DFT results

formula  symmetry  method  density [g/cm³]
FeMnO2  P4/mmm, #123  r²SCAN+U  5.60